Simulation summary

DFT-PBEsol predicts that orthorhombic VSiB (space group Cmcm, no. 63) has a density of 5.04 g/cm³, an energy above competing phases of 21 meV/atom and a states at Fermi level of 0.21 per eV per atom.

DFT (r2SCAN) predicts that tetragonal V$_{5}$Si$_{3}$ (space group I4/mcm, no. 140) (spin-orbit: if heavy) has a logarithmic mean energy of the phonons that couple of 27.5 meV, a London penetration depth without defects in r2SCAN, with any correction for spin-orbit coupling of 73 nm, a coherence length without defects in r2SCAN, with any correction for spin-orbit coupling of 1075 nm and a product of λ and the phonons' mean square energy in r2SCAN, with any correction for spin-orbit coupling of 348 meV².

hybrid DFT (HSE06) predicts that monoclinic BaEuF$_{4}$ (space group P2$_{1}$/m, no. 11) has a calculated least direct gap of 3.43 eV.

G₀W₀@r2SCAN predicts that tetragonal TiTaN$_{2}$ (space group P4/mmm, no. 123) has a lifetime of electrons at 2 eV by G0W0 of 3.4 fs, an inelastic mean free path of electrons at 2 eV by G0W0 of 1.4 nm, an inelastic mean free path of electrons at 5 eV by G0W0 of 0.6 nm, a lifetime of holes at 2 eV by G0W0 of 5.6 fs and an inelastic mean free path of holes at 2 eV by G0W0 of 5.3 nm.

DFT (r2SCAN) gives tetragonal Ti$_{7}$MnFe$_{16}$Si$_{8}$ (space group I4mm, no. 107) (remark: the magnetic order is undecided) a largest atomic moment of 2.93 μB, a magnetisation of 0.10 T, a size of the spin polarisation at Fermi level of 100 % and a lead of parallel spins over the best other order of 3 meV per magnetic atom.

r2SCAN with the coupling to phonons gives Sr4Pt5Cd (space group C2/m) a Sommerfeld coefficient γ in r2SCAN of 16.68 mJ/(mol K²).

r2SCANh predicts that triclinic Cu$_{3}$V$_{4}$WO$_{16}$ (space group P$\bar{1}$, no. 2) has a calculated least direct gap of 2.06 eV, a density of 5.67 g/cm³ and an energy above competing phases of 37 meV/atom.

r2SCAN+rVV10 gives trigonal GaHfN$_{2}$ (space group P3m1, no. 156) a formation energy of -0.94 eV/atom.